- IrZn₂Ge in P6₃/mmc, No. 194: MACE-MPA-0 (machine-learned potential) lowest optical phonon at the zone centre (negative if imaginary) 57.93 cm⁻¹
- VNi5 in Cmmm, (100) surface, 7.0 Å film: r2SCAN+rVV10 work function 4.89 eV
- antifluorite Rb₂O(110), film thickness 4.7 Å: r²SCAN surface energy 0.25 J/m²
- BaZrO₃ in Imma, No. 74, lead dopant on a barium site, site fraction 1/8: LDA (remark: doubtful: it includes the strain energy of another functional's geometry) substitution energy 4.78 eV
- Cd3ZnSTe3 in Amm2, neutral Te vacancy (next to 4 Cd), 32-atom cell, from the pure elements: HSE formation energy 1.92 eV
- Zr₃Ti₂NbN₆ in P3m1, No. 156: LDA (remark: doubtful: it includes the strain energy of another functional's geometry) formation energy -2.02 eV per atom
- D019 Ti₃In, tin dopant on an indium site, site fraction 1/6: optB88-vdW (remark: doubtful: it includes the strain energy of another functional's geometry) substitution energy -0.71 eV
- Ru: PBEsol+DMFT largest lasting moment of a d shell in the paramagnet 0.106 μB, largest instantaneous moment of a d shell 1.584 μB
- Mn₄RuCo₃ in Pmmm, No. 47, silver dopant on a ruthenium site, site fraction 1/4: r²SCAN density of states within about 0.4 eV of the Fermi level 0.794 states/eV per atom, spin polarisation near the Fermi level 57.62 %, net spin moment of the cell 64.04 μB, largest spin moment on one atom 3.262 μB
- KO2Cl in Cmcm, Se substituting for Cl, 1 in 8: r2SCAN+D3(BJ)-ATM theoretical gap between filled and empty levels 0.939 eV
- Li₂AlBSe₄ in C2, No. 5: PET-OMat-S (machine-learned potential) volume 21.0 Å³ per atom
- Pb₈Te, (001)-oriented film, ca. 10 Å thick, outermost lead exchanged for strontium: SG4 (remark: doubtful) density of states within about 0.2 eV of the Fermi level 0.737 states/eV per atom
- NaZr₂AsTe₂(112̄0) in R3̄m, No. 166, film thickness 4.0 Å: r2SCAN+SOC (remark: doubtful: it includes the strain energy of another functional's geometry) surface energy 0.58 J/m²
- Cu2HgBr3I in Cm, neutral Br-on-I antisite, 35-atom cell, from the pure elements: LDA (remark: doubtful: it includes the strain energy of another functional's geometry) formation energy -0.05 eV
- ZrTi₃N₂(010) in Amm2, No. 38, film thickness 13.9 Å: r²SCAN work function 3.61 eV
- SnNi₂Se₃ in P3̄m1, No. 164: WC density of states within about 0.4 eV of the Fermi level 0.550 states/eV per atom
- In₄Se₃S in Pmm2, No. 25, neutral sulfur on the selenium site (site 3 of 3), relative to the pure elements, supercell of 32 atoms: r2SCAN+D3(BJ) formation energy -0.19 eV
- BaRh₂In(112̄0) in R3̄m, No. 166, film thickness 11.5 Å: GGA-PBEsol surface energy 1.04 J/m²
- W2MoReS8 in Imm2, Sb substituting for W, 1 in 4: r2SCAN+rVV10 substitution energy 5.31 eV
- InAl4P2As3 in I-4m2: GGA-PBEsol theoretical widest gap near the Fermi level 1.199 eV, theoretical gap between filled and empty levels 1.199 eV
- IrSn₄ in P4/nbm, No. 125: LDA density of states within about 0.4 eV of the Fermi level 0.376 states/eV per atom
- InAl3N4 in R3m, (11-20) surface, 8.0 Å film: HSEsol+SOC electron affinity 3.53 eV
- Ga₃AlN₂As₂ in P1, No. 1: PET-OMat-S (machine-learned potential) volume 17.0 Å³ per atom
- Ag₄Hg₂Sn₂Se₃S₅ in P1, No. 1: r²SCAN density 5.865 g/cm³, mean distance to the nearest neighbour 2.493 Å, lattice constant a 6.899 Å, lattice constant b 7.303 Å, lattice constant c 8.245 Å, mean distance from Se to its 4 nearest neighbours 2.645 Å
- La₂Ir₄Sn₃Ge in P4̄m2, No. 115, neutral germanium on the tin site (4-fold site), 30-atom supercell: r²SCAN mean outward shift of the defect site's first shell of neighbours -0.125 Å, largest shift of a host atom 0.125 Å
- In₂Te₃(0001) in R3̄c, No. 167, film thickness 10.0 Å: HSE (remark: doubtful: it includes the strain energy of another functional's geometry) surface energy 0.00 J/m²
- NbAgIn₂ in P4/mmm, No. 123: optB88-vdW density of states within about 0.4 eV of the Fermi level 0.407 states/eV per atom
- MgLa₂(100) in Cmcm, No. 63, film thickness 7.6 Å: GGA-PBEsol surface energy 0.89 J/m²
- CoAg in P3̄m1, No. 164: PET-OMat-S (machine-learned potential) bulk modulus 123 GPa
- HfZrSeTe₃ in P1, No. 1: r2SCAN+D3(BJ) volume 29.7 Å³ per atom
- A15 W3Si in Pm-3n: GGA-PBEsol volume 14.7 Å³ per atom
- KRuTeO₆(112̄0) in P312, No. 149, film thickness 10.4 Å: HSE (remark: not the ground state) largest spin moment on one atom 1.786 μB